Computed values

HgLiTe [Pnma], (1 0 0) face, 11.8 Å thick by r2SCAN meta-GGA (remark: doubtful: the cells may differ in a second way, such as a distortion that only some of them made, so their differences needn't come from the stated change) -> mean density of states in a window of roughly ±0.2 eV centred on E_F 0.101 states/eV per atom